DFT results

Task: estimate the PET-OMat-S+D3(BJ) (machine-learned potential) result for cubic CsRbKSb (F4̄3m).
Answer: B0 14 GPa

Task: estimate the HSE06 result for cubic Mg₃GaC (Pm3̄m).
Answer: B0 68 GPa

Task: estimate the optB88-vdW result for rhombohedral RbClF₆ (R3̄m).
Answer: B0 37 GPa

Task: estimate the PET-OMat-S (machine-learned potential) result for rhombohedral GaAl₆Sb₇ (R3m).
Answer: B0 49 GPa

Task: estimate the HSE06 result for ScRhNiZn (F-43m).
Answer: B0 147 GPa

Q: What does PBEsol give for PbSi7 (R3)?
A: The B0 is 72 GPa.

Task: estimate the LDA result for cubic BaSr₃Pd (Pm3̄m).
Answer: B0 23 GPa

Q: What does MACE-MPA-0 (machine-learned potential) give for orthorhombic Ti₂TaAl₅ (Pmm2)?
A: The B0 is 140 GPa.

Task: estimate the HSE03 result for orthorhombic K₃RbCl₄F₄ (Amm2).
Answer: B0 20 GPa

Q: What does PBEsol give for orthorhombic Mn₅Si (Cmmm)?
A: The B0 is 262 GPa.

Q: What does SevenNet-l3i5 (machine-learned potential) give for rhombohedral Mg₃NbSbO₈ (R3m)?
A: The B0 is 105 GPa.

Q: What does PBEsol give for tetragonal Hf₂Ti₂N₃ (I4/mmm)?
A: The B0 is 232 GPa.

Q: What does MACE-MPA-0 (machine-learned potential) give for cubic ScPdAgZn (F4̄3m)?
A: The B0 is 91 GPa.

Q: What does PET-MAD-S 1.6 (machine-learned potential) give for tetragonal Li₄SSe (P4/mmm)?
A: The B0 is 37 GPa.

Q: What does PET-OMAD-S (machine-learned potential) give for rhombohedral ZnSiO₃ (R32)?
A: The B0 is 224 GPa.
When ZnSiO3 (high-pressure P21/c clinopyroxene) is measured, the bulk modulus is 68 GPa (K0 of high-pressure phase).

Task: estimate the PBEsol result for CsCaAs (P4/nmm).
Answer: B0 22 GPa